rev-vdW-DF2 predicts that the elementary step NH₃* → NH₂* + H* on CH₂CHCH₂-covered Ir(111) with 1.9 preadsorbed CH₂CHCH₂ per nm² (1.03 nm² cell) (remark: not checked against measurements) has a reaction energy at infinite separation of the adsorbed species of 0.23 eV.

PBE0-D3(BJ) on r²SCAN+rVV10 geometries gives one H2 molecule in amorphous HfAl2O5 (at one cell's lowest site, centred 2.29 Å from the nearest atom of the undisturbed glass, closest contact H to O 2.01 Å) (remark: not checked against measurements; a learned potential made the glass; for the intact gas, which may also react with the glass) a solution energy E_sol (gas-phase reference, negative = bound) of 0.26 eV.